Compound; Space group; Case; Theory; Remark; Result
hydroxylated monoclinic HfO₂(1̄11) surface (terminal OH 2.3 nm⁻², bridging OH 2.3 nm⁻²) after OH-to-Br substitution of 0.8 nm⁻²; -; recoil ejection of Br from the surface, kick along the outward normal to the Br atom, which has 3 Br-Hf bonds to the surface and is outermost, 1.31 nm² cell at 0 K; r²SCAN+rVV10 on r²SCAN geometries; not checked against measurements; energy cost of removing a neutral bromine atom with all atomic positions fixed 5.22 eV
(101̄0) surface of AlN with one NH₂ group bound to each outermost aluminum atom and one hydrogen atom to each outermost nitrogen atom; -; "F atom (in F5W; bonded to W; accepting an H bond from N) of reacted WF6 (split into F5H2NW (with NH2 from the slab, on N) and F (on Al)), coverage 1.08 per nm²"; r²SCAN on r²SCAN+rVV10 geometries; other products may be lower; "atoms-in-molecules (AIM) charge on F in the ground state -0.65 e; atoms-in-molecules (AIM) charge on F with the core vacancy present and its charge counted 0.01 e; screening electrons gained by the adsorbate with the core hole (Bader count, which overstates charge transfer) 0.28"
aqueous-phase H₂O₂ oxidation of the Si-H bond in SiH(OH)₂-H; -; 3 further explicit waters, etchant at 1 mol/L, one-step oxidation; LC-ωPBE-D3(BJ)/SMD//B3LYP-D4; this method missed its lab check; "G(reactant complex) − G(separated reactants) at 25 °C 25.3 kJ mol⁻¹; Gibbs free energy of the transition state (Si–O and H–O formation, Si–H and O–O cleavage) relative to the separated reactants at 25 °C 131.8 kJ mol⁻¹; Gibbs free energy of the product complex relative to the separated reactants at 25 °C -437.6 kJ mol⁻¹"
molybdenum occupying one tungsten site in a single layer of 2H-WS₂ in vacuum with both in-plane lattice constants expanded by 2%; -; -; HSE06; such sites, shapes and spins missed their lab check; "total spin moment, charge state 0 0.0 Bohr magnetons; nearest-neighbor Mo–S distance in charge state 0 2.41 angstrom; Mo Bader charge, charge state 0 1.29 e"
argutite (germanium dioxide); -; Al–Al complex (Al_Ge–Al_Ge), charge -1, spin 1/2, about Cs symmetry, nucleus: Al with 6 O at 1.84 to 1.97 Å, part of the defect, 1.97 Å from the atom with the most spin; PBEsol on HSE06 geometries; the isotropic part lacks core polarization; "²⁷Al isotropic hyperfine coupling constant -11.2 MHz; b(²⁷Al) = (A∥ − A_iso)/2 0.40 MHz"
monoclinic ZrO2; P21/c; Cl on O's site next to interstitial F, in its lowest form at each charge; r2SCAN; not checked against measurements; "(2+/0) thermodynamic transition level above the valence band edge 0.68 eV; dε(+2/0)/dP, referenced to the VBM -35 meV/GPa; ∂(E_CBM − ε(+2/0))/∂P 36 meV/GPa"
amorphous InGaZnO₄ generated with a cooling rate of 3 K/ps; -; "Zn atom (bonded to 4 O and 1 H; to 4 O without the defect; 1.89 Å from the defect) at an O vacancy holding one H (charge -1; as H on metal; the missing O was bonded to 2 Ga and 2 Zn; nearest metals Ga at 1.6 Å, Zn at 1.7 Å, Zn at 2.0 Å, Ga at 2.5 Å and Zn at 3.4 Å)"; r2SCAN; "such values missed their lab check; a learned potential made the glass; it may ionize in a larger cell; metals trap two of the electrons, and in HSE06 such forms are almost never as stable as charge +1"; "zinc-67 quadrupolar coupling C_Q -15.5 MHz; quadrupolar asymmetry parameter ηQ 0.36"
α-cristobalite SiO₂(101) with a single-silanol density of 4.9 nm⁻²; -; band of the umbrella of CH3 bonded to Si (2 modes per cell) at the reacting site after the step O-H* + SiMe3(NC4H8) → O-SiMe2(NC4H8)* + CH4, 1.6 nm² cell; PBEsol; "not checked against measurements; the product may have lower forms"; integrated IR absorption intensity per cell, polarised along the surface normal 7.7 km/mol
Co substituting for Si at the (211) twin boundary in C11b MoSi2; -; one solute atom per 0.85 nm²; r2SCAN; not checked against measurements; "ΔW_sep per solute atom (Rice-Wang), as-cleaved solute site, negative for embrittlement 1.85 eV; W_sep(segregated) − W_sep(clean), as-cleaved solute position 0.35 J/m²; E_seg^FS (substitutional in bulk MoSi₂ → as-cleaved surface site, negative = bound) -0.15 eV"
TiSi2; Cmcm; Co migration by the vacancy mechanism, on Si's site, paired with a vacancy of Si, axes a < c < b; optB86b-vdW on r²SCAN geometries; the same calculation in r2SCAN missed its lab check; activation energy of diffusion at a fixed vacancy concentration 1.33 eV
N₂H₄* → NH₂NH* + H* on Ru(0001) with 1.3 chd per nm²; -; 1.59 nm² cell, chd: 1,3-cyclohexadiene; RPBE//rev-vdW-DF2; "the search may have missed a lower arrangement of the layer; any barrier to entering the layer is left out"; transition-state energy referenced to the vapor-phase reactant 0.43 eV
Ta(110) with 0.8 Br/nm² on the terrace; -; etch step *Ta + *Br → TaBr(g) (the Ta is an adatom, and takes Br from the terrace), 1.23 nm² cell; RPBE//r²SCAN+rVV10; "not checked against measurements; the open-shell product is less sure"; energy of reaction with the products at infinite separation 6.07 eV
the reaction AlH(Cp)* → AlH* + (Cp)* on Al/Ru-terminated RuAl(110); -; -; optB88-vdW//rev-vdW-DF2; "this method puts whole depositions too far uphill; an adsorbate's ring lies on the surface, and has nearly left its metal"; reaction energy for separately adsorbed reactants and products 0.01 eV
a single Y adatom on bare TiN(100); -; -; RPBE; "the same calculation in r2SCAN+rVV10 missed its lab check on metal adatoms; the program warned about an electronic state"; adatom adsorption energy E_ads (gas-phase atom as zero, negative if bound) -2.132 eV
amorphous indium gallium zinc oxide with an atomic ratio of In:Ga:Zn = 1:3:2; -; "O atom (bonded to 2 Ga and 2 Zn; 3.33 Å from the defect) at interstitial H (charge -1; as a hydroxyl; nearest metals Ga at 2.4 Å, Zn at 2.5 Å, In at 2.6 Å, Zn at 2.8 Å and Zn at 2.8 Å)"; r2SCAN; "not checked against measurements; a learned potential made the glass; metals trap two of the electrons, and in HSE06 such forms are almost never as stable as charge +1; without the cell's charged background, about 0.2 eV higher per unit of positive charge; with the core hole its sign may differ"; "initial-state chemical shift of the O 1s binding energy from its mean in the defect-free film 0.63 eV; initial-state O 1s core-level shift (CLS) from the same atom's binding energy in the pristine structure 0.14 eV"
gas-phase oxidative-addition pathway from Ni(CO)₃ + PH₃ to NiH(PH₂)(CO)₃; -; -; transition-state theory with Eckart tunneling on r²SCAN-D4//ωB97X-D3(BJ); "the same calculation in ωB97M-V missed its lab check on rates; a far lower saddle may exist; may be far slower at low pressure"; "log₁₀ of the second-order rate constant (cm³ molecule⁻¹ s⁻¹) in the infinite-pressure limit at 100 °C -26.6; log₁₀ of the second-order rate constant (cm³ molecule⁻¹ s⁻¹) in the infinite-pressure limit at 200 °C -23.8; log₁₀ of the second-order rate constant (cm³ molecule⁻¹ s⁻¹) in the infinite-pressure limit at 300 °C -21.9; log₁₀ of the second-order rate constant (cm³ molecule⁻¹ s⁻¹) in the infinite-pressure limit at 400 °C -20.5"
interstitial Ga near the interface of amorphous Al2O3 on amorphous InGa3Zn2O8; -; 1.3 Å into the amorphous InGa3Zn2O8 from interface 1, bonded to 4 O at charge +3, bonded to 1 Ga + 3 O at charge +1; HSE06; "one site in one model; a metastable level; includes a wider rearrangement of the stack; the defect moves or rebonds away from this site; not converged with the cell's size; an unsure charge correction; this method missed its lab check"; "(+2/+1) charge transition level above the VBM of amorphous InGa₃Zn₂O₈ 2.34 eV; (+2/+1) charge transition level below the CBM of amorphous InGa₃Zn₂O₈ 0.52 eV; (+2/+1) charge transition level above the VBM of amorphous Al₂O₃ 2.06 eV; (+2/+1) charge transition level below the CBM of amorphous Al₂O₃ 3.38 eV"
isolated In_ad on H:Si(100)-(2×1) (one Si–H bond per dimer atom); -; -; rev-vdW-DF2; the same calculation in r2SCAN+rVV10 missed its lab check on barriers; "activation energy for adatom hopping along the easiest direction 0.289 eV; activation energy for adatom hopping in the second easiest direction 0.345 eV"
regular Si–O bond near the SiO₂/GaN(11̄00) interface; -; 1.3 Å into the amorphous SiO2 from interface 1, total charge 0, reaction: Si-O + HF → Si-F + H-O; r²SCAN + transition-state theory with a kT/h prefactor; "one path at one site in one model; not checked against measurements"; "common logarithm of the forward rate coefficient in s⁻¹, with zero-point correction, at 125 °C -7.4; common logarithm of the forward rate coefficient in s⁻¹, with zero-point correction, at 400 °C 1.1; zero-point-corrected log10 of the reverse reaction rate in s⁻¹ at 125 °C 4.2; zero-point-corrected log10 of the reverse reaction rate in s⁻¹ at 400 °C 8.0"
surface-hydroxylated anatase TiO₂(001) (4.7 OH_t/nm²); -; "O atom (in C3H8O2Ti; bonded to C and Ti) of the adsorbed product of the step (O)2Ti(OiPr)2* + H2O → (O)2Ti(OH)(OiPr)* + iPrOH (earlier: Ti(OiPr)4 binds at O-H and loses OiPr as iPrOH, then the grafted group loses OiPr as iPrOH to another O-H), coverage 0.78 per nm²"; PBEsol ΔSCF on r²SCAN+rVV10 geometries; "its lab check passed, but had no case like this; the real surface's full reconstruction is left out; the product may have lower forms"; "binding energy Eb of the oxygen 1s level with respect to the vacuum level of the surface without adsorbates (calibrated to one measured line) 536.57 eV; O 1s BE shift from the substrate signal 0.89 eV"
near-interfacial C_i defect in the Al₂O₃-on-4H-SiC(0001) structure; -; 0.6 Å into the amorphous Al2O3 from interface 2, the C face, (000-1), of 4H-SiC against Al2O3, bonded to 1 C + 1 O at charge +2, bonded to 1 Al + 1 C + 1 O at charge -4; TASK; "one site in one model; includes a wider rearrangement of the stack; not converged with the cell's size; the same calculation in HSE06 missed its lab check"; "effective correlation energy U_eff at charge state -1 -1.89 eV; effective correlation energy U_eff at charge state -2 0.50 eV; effective correlation energy U_eff at charge state -3 -0.21 eV"
O vacancy near the interface between amorphous HfO₂ and monolayer WS₂, HfO₂ on top; -; 4.3 Å into the amorphous HfO2 from interface 2, at a site bonded to 4 Hf; TASK; "one site in one model; includes a wider rearrangement of the stack; not converged with the cell's size; a lower structure may be missing; the same calculation in HSE06 missed its lab check"; effective correlation energy U_eff at charge state +1 -0.79 eV
Al3Ir; P63/mmc; free-standing 0.43 nm diameter [2-1-10] nanowire, 4 atoms per repeat, as Al3Ir, 300 K, current along the wire; PBEsol on rescaled r²SCAN geometries; "not checked against measurements; run without spin, though it may be magnetic"; "ballistic conductance Gb 1.86 G₀; area-specific ballistic conductance G_bal/A 1.01 ×10¹⁵ S/m²; Sharvin conductance per unit area relative to the bulk value 3.75; conductivity normalised by its bulk value at the same constant τ 4.46"
gas-phase oxidative-addition pathway from RhH(PF₃)₃ + H₂O to RhH₂(OH)(PF₃)₃; -; -; ωB97M-V//ωB97X-D3(BJ); "this method missed its lab check on transition metals' reaction enthalpies; a species has a lower, rearranged form"; "ΔrH(298 K) 49.9 kJ mol⁻¹; Gibbs free energy of the products relative to the reactants at 100 °C and 1 bar 109.9 kJ mol⁻¹; Gibbs free energy of the products relative to the reactants at 200 °C and 1 bar 126.1 kJ mol⁻¹; Gibbs free energy of the products relative to the reactants at 300 °C and 1 bar 142.1 kJ mol⁻¹; Gibbs free energy of the products relative to the reactants at 400 °C and 1 bar 158.0 kJ mol⁻¹"